Simulation summary

amorphous phase of In-Ga-Zn-O with 1:3:6 cation stoichiometry, O atom (neighbours Ga at 1.80 Å (which has 4 O), Zn at 1.91 Å (4 O), Zn at 1.92 Å (5 O); 3.78 Å from the defect) at an O vacancy (charge 0; the missing O was bonded to 2 Ga and 1 Zn; nearest metals Ga at 1.0 Å, Ga at 2.0 Å, Zn at 2.4 Å, Zn at 3.1 Å and Zn at 3.6 Å); r2SCAN with a full core hole (remark: such values missed their lab check; a learned potential made the glass); O K-edge XANES onset shift (same atom, with defect minus without) -0.09 eV; O K-edge XANES centroid shift (same atom, with defect minus without) 0.01 eV
underdense amorphous InGaZnO₄ of density 5.24 g/cm³, O atom (of a hydroxyl; neighbours Ga at 1.88 Å (which has 4 O), Zn at 2.17 Å (4 O); H at 0.972 Å; 0.97 Å from the defect) at interstitial H (charge +1; as a hydroxyl; nearest metals Ga at 2.4 Å, Zn at 2.7 Å, Zn at 2.9 Å, Zn at 2.9 Å and Ga at 3.1 Å); r2SCAN with a full core hole (remark: such values missed their lab check; a learned potential made the glass); O K-edge XANES onset shift (same atom, with defect minus without) 1.53 eV; O K-edge XANES centroid shift (same atom, with defect minus without) 0.48 eV
amorphous phase of In-Ga-Zn-O with 2:1:3 cation stoichiometry, O atom (neighbours Zn at 2.00 Å (which has 4 O), In at 2.12 Å (5 O), In at 2.20 Å (4 O), Zn at 2.27 Å (5 O); 2.88 Å from the defect) at an O vacancy (charge 0; the missing O was bonded to 3 In and 1 Zn; nearest metals Zn at 1.9 Å, In at 1.9 Å, In at 2.1 Å, In at 2.3 Å and Ga at 3.3 Å); r2SCAN with a full core hole (remark: such values missed their lab check; a learned potential made the glass); O K-edge XANES onset shift (same atom, with defect minus without) -0.86 eV; O K-edge XANES centroid shift (same atom, with defect minus without) 0.05 eV
amorphous ternary oxide containing gallium and zinc in a mole ratio of 1 to 5, O atom (neighbours Ga at 1.79 Å (which has 4 O), Zn at 1.92 Å (3 O), Zn at 1.93 Å (4 O); 2.71 Å from the defect) at an O vacancy (charge 0; the missing O was bonded to 1 Ga and 2 Zn; nearest metals Ga at 1.6 Å, Zn at 1.6 Å, Zn at 1.7 Å, Zn at 3.2 Å and Ga at 3.3 Å); r2SCAN with half a core hole (remark: such values missed their lab check; a learned potential made the glass); O K-edge XANES onset shift (same atom, with defect minus without) -0.16 eV; O K-edge XANES centroid shift (same atom, with defect minus without) -0.10 eV
amorphous form of Ga₂O₃, O atom (neighbours Ga at 1.83 Å (which has 4 O), Ga at 1.93 Å (5 O), Ga at 1.97 Å (4 O); 3.03 Å from the defect) at an O vacancy (charge 0; the missing O was bonded to 3 Ga; nearest metals Ga at 1.4 Å, Ga at 1.7 Å, Ga at 2.3 Å, Ga at 3.3 Å and Ga at 3.4 Å); r2SCAN with half a core hole (remark: such values missed their lab check; a learned potential made the glass; includes a lasting rearrangement of the glass); O K-edge XANES onset shift (same atom, with defect minus without) -0.98 eV; O K-edge XANES centroid shift (same atom, with defect minus without) -0.04 eV
amorphous ternary oxide containing indium and gallium in a mole ratio of 1 to 2, O atom (neighbours Ga at 2.02 Å (which has 5 O), In at 2.07 Å (5 O), In at 2.11 Å (5 O), Ga at 2.20 Å (5 O); 2.73 Å from the defect) at an O vacancy (charge 0; the missing O was bonded to 2 In and 2 Ga; nearest metals Ga at 1.5 Å, In at 1.9 Å, In at 2.3 Å, Ga at 2.5 Å and Ga at 3.4 Å); r2SCAN with a full core hole (remark: such values missed their lab check; a learned potential made the glass); O K-edge XANES onset shift (same atom, with defect minus without) -0.23 eV; O K-edge XANES centroid shift (same atom, with defect minus without) -0.06 eV
amorphous Ga-Zn oxide (Ga:Zn = 1:2), O atom (of a hydroxyl; neighbours Ga at 1.90 Å (which has 4 O), Ga at 2.24 Å (5 O), Zn at 2.28 Å (4 O); H at 0.979 Å; 0.98 Å from the defect) at interstitial H (charge +1; as a hydroxyl; nearest metals Ga at 2.4 Å, Zn at 2.5 Å, Zn at 2.5 Å, Zn at 2.7 Å and Zn at 2.7 Å); LAK with a full core hole on r2SCAN geometries (remark: such values missed their lab check; a learned potential made the glass; includes a lasting rearrangement of the glass); O K-edge XANES onset shift (same atom, with defect minus without) 1.78 eV; O K-edge XANES centroid shift (same atom, with defect minus without) 0.96 eV
amorphous In-Ga oxide (In:Ga = 1:5), O atom (neighbours Ga at 1.86 Å (which has 4 O), Ga at 1.92 Å (3 O), Ga at 1.98 Å (5 O); 2.4 Å from the defect) at an O vacancy (charge 0; the missing O was bonded to 1 In and 2 Ga; nearest metals In at 1.4 Å, Ga at 1.5 Å, Ga at 2.5 Å, In at 3.4 Å and Ga at 3.6 Å); LAK with a full core hole on r2SCAN geometries (remark: such values missed their lab check; a learned potential made the glass); O K-edge XANES onset shift (same atom, with defect minus without) 0.06 eV; O K-edge XANES centroid shift (same atom, with defect minus without) -0.10 eV